Compound, Symmetry, System, Theory, Remark, Result
the gas-phase protolysis MoCp2Cl2 + N2H4 → Mo(NH2NH)CpCl2 + CpH, -, -, ωB97X-D3(BJ), -, "transition-state entropy at 298 K and 1 bar (relative to the separated reactants, triplet path, step 2 of 2) -149.4 J/(mol K); zero-point contribution to the transition-state enthalpy (relative to the separated reactants, triplet path, step 2 of 2) -15.6 kJ/mol"
elementary step SiFCH3* + * → SiCH3* + F* on Pt(111), -, -, harmonic transition-state theory on rev-vdW-DF2, this method missed its lab check on barriers, "log10 of the forward rate constant in s⁻¹ (200 °C) -3.0; log10 of the forward rate constant in s⁻¹ (300 °C) 0.0; log10 of the forward rate constant in s⁻¹ (400 °C) 2.0; log10 of the backward rate constant in s⁻¹ (300 °C, per site at unit coverages) 13.1"
"In2O3(111) (bixbyite, clean surface)", -, "surface In atom (bonded to 5 O, and to S of the adsorbate; 0.8 Å below the adsorbate-free surface's top heavy atom; one of 2 alike) beside reacted H2S (split into SH (on In) and H (on O)), adsorbate coverage of 0.56 per nm²", PBEsol ΔSCF on r²SCAN+rVV10 geometries, "its lab check passed, but had no case like this; its calibration, in a metal, may not carry over; other products may be lower", "core-level In 3d5/2 binding energy (from the vacuum level of the adsorbate-free surface, calibrated to one measured line) 449.43 eV"
Q³ α-cristobalite SiO2(101) surface (4.9 SiOH nm⁻²), -, "band of the scissor of CH2 bonded to C and O (3 modes per cell) at the reacting site after the step O-H* + Hf(OEt)4 → O-Hf(OEt)3* + EtOH, supercell cross-section 1.6 nm²", r²SCAN+rVV10, not checked against measurements; the product may have lower forms, "infrared intensity (per cell, field normal to the surface) 2.4 km/mol"
monoclinic HfO2, P21/c, "C on O's site next to La on Hf's site, charge 0, spin 1/2, on the O site with 4 Hf at a mean 2.20 Å, about C1 symmetry, nucleus: O with 4 Hf at 2.12 to 2.35 Å, 2.6 Å from the atom with the most spin", HSE06, -, principal ¹⁷O hyperfine value (smallest in size) -8.17 MHz; principal ¹⁷O hyperfine value (middle in size) -8.32 MHz; principal ¹⁷O hyperfine value (largest in size) -21.7 MHz; core-polarization part of the isotropic ¹⁷O hyperfine coupling 3.34 MHz
polar Pca2₁ ZrO2 containing In on 6.25% of cation sites together with compensating O-site vacancies on 1.56% of O sites, -, "(111)-oriented film at -2% epitaxial strain, biaxial, one Zr30In2O63 special quasirandom structure, uniform switching through the Pbcm phase, oxygen ions passing through the cation planes", HSE06 on r²SCAN+rVV10 geometries, -, computed band gap (at the transition state) 4.87 eV
GaAs, -, "Cu dopant on a Ga site neighboring a H interstitial, total magnetic moment 1 μB for q = 0 and 0 μB for q = -1", r2SCAN, depends on the cell's size; such values missed their lab check, emission width at 0 K (electron capture at charge 0) 0.08 eV; emission width at 0 K (hole capture at charge -1) 0.07 eV
gas-phase dissociation HfCl3(hmds) → HfCl2(hmds) + Cl, -, hmds: bis(trimethylsilyl)amido, r²SCAN-D4//ωB97X-D3(BJ), not checked against measurements, bond dissociation energy at 0 K 5.23 eV
3C-SiC, -, "Ag dopant on a Si site, 3C polytype, charge +1, spin 1, about C3v symmetry, nucleus: Ag with 4 C at 2.13 to 2.14 Å, part of the defect, 2.13 Å from the atom with the most spin", HSE06, -, net spin on the atom (in its Voronoi cell) 0.277 electrons; net s spin on the atom (in its PAW sphere) -0.007 electrons; net p spin on the atom (in its PAW sphere) 0.056 electrons; net d spin on the atom (in its PAW sphere) 0.134 electrons; net f spin on the atom (in its PAW sphere) 0.002 electrons
alpha-Al2O3, R-3c, "C dopant on an O site neighboring a C dopant on an O site, charge +1, spin 1/2, about C1 symmetry, nucleus: C with 1 C at 1.32 Å and 3 Al at 2.02 to 2.09 Å, part of the defect and with the most spin", DD-PBE0 on HSE06 geometries, -, isotropic ¹³C hyperfine coupling a 17.6 MHz; axial ¹³C hyperfine coupling b (A∥ = a + 2b) 36.8 MHz; net spin on the atom (in its Voronoi cell) 0.342 electrons
homogeneous gas reaction in which Sc(C2H5)Cl2 and Zn(C2H5)2 swap ligands to yield Sc(C2H5)2Cl and Zn(C2H5)Cl, -, -, PW6B95-D3(BJ)//ωB97X-D3(BJ), not checked against measurements, reaction enthalpy at 298 K 60.2 kJ/mol
lone Ni adatom on bare wurtzite ZnO(10-10), -, -, transition-state theory on rev-vdW-DF2 with r²SCAN+rVV10's prefactor, "the same calculation in r2SCAN+rVV10 missed its lab check on barriers; the adatom is metastable, as it's lower once it enters or rearranges the surface; assumes that the spin changes freely along the path", rate per path of hopping in the second easiest direction (25 °C) 1.9e-12 s⁻¹; rate per path of hopping in the second easiest direction (100 °C) 1.6e-07 s⁻¹; rate per path of hopping in the second easiest direction (250 °C) 0.064 s⁻¹; rate per path of hopping in the second easiest direction (400 °C) 82 s⁻¹
reaction Rh(cod)(Cp)* → Rh(Cp)* + cod* on Rh(111) precovered with 7.6 CO per nm², -, "1.57 nm² cell, cod: 1,5-cyclooctadiene", optB88-vdW//rev-vdW-DF2, "the same calculation in rev-vdW-DF2 missed its lab check on clean surfaces' barriers; the barrier may be too high, as the path starts above the reactants' lowest state; DFT didn't follow the whole path", activation barrier from the adsorbed reactant 2.11 eV
thermal atomic layer deposition of Ti5Si3 from Ti(C6H6)2 followed by SiH3CH3 on the mixed Si/Ti-terminated Ti5Si3(0001) surface, -, "doses: 10 Pa for 2 s then 100 Pa for 10 s, with 5 s purges", a mean-field microkinetic model on r²SCAN+rVV10//rev-vdW-DF2 (worse than guessing on published processes), "this model missed its lab check; growth from the precursor alone may be false; the model has no sink for the precursor's carbon, so any that stays limits growth; no growth of Ti5Si3, with solid SiC favoured; that may be false, as this functional puts deposition too far uphill; not yet steady", net Si growth per cycle (300 °C) 0.00 atoms/nm²; net Ti growth per cycle (300 °C) 0.00 atoms/nm²
"amorphous multicomponent oxide with In, Ga and Zn cations in a mole ratio of 5:1:6", -, "Zn atom (bonded to 4 O; 2.74 Å from the defect) at two interstitial H from a split H2 (charge 0; as one H on metal and a hydroxyl; the metals nearest to either H are Zn at 1.7 Å, Zn at 1.8 Å, In at 2.7 Å, Zn at 2.7 Å and Zn at 2.7 Å)", HSE06 on r²SCAN geometries, such values missed their lab check; a learned potential made the glass, quadrupole coupling C_Q of ⁶⁷Zn 22.6 MHz
amorphous In-Ga-Zn oxide (In:Ga:Zn = 10:1:1), -, "O atom (neighbours In at 2.15 Å (which has 5 O), In at 2.15 Å (5 O), In at 2.16 Å (5 O), In at 2.26 Å (6 O)), defect-free, quenched sample 5, 1 eV broadening, energy scale calibrated to ZnO's measured peak", LAK with a full core hole on r²SCAN geometries, such values missed their lab check; a learned potential made the glass, onset of the O K-edge absorption (where the cross-section reaches 0.25 Mb) 531.78 eV; centroid of the O K-edge absorption (over 528 to 548 eV) 538.25 eV; peak energy of the O K-edge absorption (1st of 2 peaks) 533.9 eV; peak energy of the O K-edge absorption (2nd of 2 peaks) 538.7 eV